DFT results

| formula | system | theory | remark | quadrupole coupling C_Q of ¹⁷O [MHz] | field-gradient asymmetry η |
|---|---|---|---|---|---|
| amorphous gallium-zinc oxide (2:1 Ga:Zn) | O atom (bonded to 2 Ga and 1 Zn; 3.37 Å from the defect) at interstitial H (charge -1; as a hydroxyl; nearest metals Ga at 2.5 Å, Zn at 2.6 Å, Ga at 2.7 Å, Zn at 2.7 Å and Zn at 2.9 Å) | r²SCAN | such values missed their lab check; a learned potential made the glass; metals trap two of the electrons; includes a lasting rearrangement of the glass | 4.39 | 0.53 |